First-principles data

| compound | symmetry | case | method | remark | ¹³⁹La Fermi contact hyperfine coupling [MHz] | anisotropic ¹³⁹La hyperfine coupling constant b (A∥ = a + 2b) [MHz] |
|---|---|---|---|---|---|---|
| hexagonal La2O3 | P-3m1 | Al on La's site, charge +1, spin 1/2, about Cs symmetry, nucleus: La with 7 O at 2.35 to 2.74 Å, 2.74 Å from the atom with the most spin, mean of 2 alike | HSE06 | the isotropic part lacks core polarization | -15.0 | -0.98 |